We ran mBJ on SrAl₂PbO₆ in R32 and found that its CBM effective mass is 0.44 mₑ.
We ran PET-MAD-S 1.6 (machine-learned potential) on BaCdBiF in P4/nmm and found that its softest optical mode frequency at q = 0 (negative if unstable) is 37.84 cm^-1.
We ran PET-OMat-S (machine-learned potential) on Ca₃Ga₄Pb₂ in C2/m and found that its atomic volume is 26 A^3/atom.
We ran HISS+SOC on Cd₃Zn₅S₆Te₂ in P3m1 and found that its computed minimum vertical band gap is 1.240 eV and its directionally averaged hole effective mass (harmonic mean) is 0.306 mₑ.
When Sn₇Ge₄C in P3m1 is calculated with PET-OMat-S (machine-learned potential) (remark: without LO-TO splitting), the maximum zone-center phonon frequency (no LO-TO splitting) is 495 cm^-1.
We ran HSE12s on 413 MAX phase Ti₄AlN₃ (+1% biaxial strain in the (10-10) plane) and found that its strain energy per atom is 2.461 meV/atom and its direction-averaged in-plane stress σ_ip (positive for tension) is 4.861 GPa.
We ran QSGW on ordered GeSe₀.₅Te₀.₅ in Cm and found that its computed minimum vertical band gap is 0.881 eV.
When Ni₃P₂ in P4̄m2 (+2% uniaxial strain along [100]) is calculated with DFT-HSE06, the computed VBM–CBM gap is 0.0 eV.
When UCo₄Pb in F4̄3m is calculated with DFT (LDA), the atomic volume is 13 A^3/atom.
We ran TASK on TiW₂Al₅ in P4/mmm and found that its mean density of states in a window of roughly ±0.2 eV centred on E_F is 0.485 states/eV per atom.
We ran PBEsol+DMFT on L12 FePt₃ in Pm3̄m (+0.8% biaxial strain in the (001) plane) (remark: not the ground state) and found that its largest local d moment surviving at long times in the paramagnet is 2.874 μB and its instantaneous d-shell moment (maximum over sites) is 3.021 μB.
We ran DFT-HSE06 on ZrAgSn in P6̄2m and found that its computed VBM–CBM gap is 0.0 eV.